Simulation summary

| Formula | Case | Method | Remark | Core-level Hf 4f7/2 binding-energy shift (relative to the substrate's own line) [eV] |
|---|---|---|---|---|
| non-crystalline HfO2 carrying 6.7 OH per nm² of surface | surface Hf atom (bonded to 6 O, and to Cl of the adsorbate; 1.4 Å below the adsorbate-free surface's top heavy atom) beside intact adsorbed SiMe2Cl2, adsorbed at an areal density of 0.84/nm² | HSE06 ΔSCF on r2SCAN+rVV10 geometries | its lab check passed, but had no case like this; one small patch, and a learned potential made the glass; at best metastable, as a reacted form is lower; a bond of the surface opens; less sure for a transition metal in a compound | 0.76 |